First-principles data

* Be15Pd2Li (P-6m2, hexagonal), (10-10) surface: r2SCAN E_surf 2.1 J m⁻²
* La2AcPo3 (P-3m1): r2SCAN formation energy -1.5 eV/atom
* HfTe5 (Pmmn, orthorhombic): vdW-DF3-opt2 total magnetic moment per atom 0.0 μB per atom
* HgH2PO4 (P21/c): r2SCAN+rVV10 total magnetic moment per atom 0.0 μB per atom
* ordered Mg0.25Cd0.75Te (P-43m, cubic): r2SCAN+rVV10 formation energy -0.6 eV/atom
* Mn4Sr7O15 (I4/mmm, tetragonal): r2SCAN+U rigidity modulus 90 GPa, modulus of elasticity 223 GPa
* In2LiAsS2 (I-4m2, tetragonal), bands: hse06, direction: fastest, kelvin: 300, field: 100, length: 50, mass: 0.085, alpha: 1.36: ensemble Monte Carlo (on r2SCAN's valleys corrected by HSE06, with an input set by hand) (remark: with an input chosen by hand) electron v_avg from x = 0 to 50 nm under an applied field of 100 kV/cm 3.94 10⁷ cm/s, electron drift mobility in the field direction from Monte Carlo simulation 1400 cm²/Vs
* LuTe3 (Cmcm): r2SCAN+D4 K0 45 GPa
* Hf4MoN2 (I4/mmm): PBEsol formation energy -1.1 eV/atom
* ordered Mg0.5Cd2.5As2 (Pmmn, orthorhombic): r2SCAN+rVV10 total magnetic moment per atom 0.0 μB per atom
* ScB3 (P6/mmm, hexagonal), (20-21) surface: r2SCAN E_surf 1.7 J m⁻²
* Li2Cu5S5 (P63/mmc): r2SCAN, from the optical spectrum conduction-electron plasma energy 3.18 eV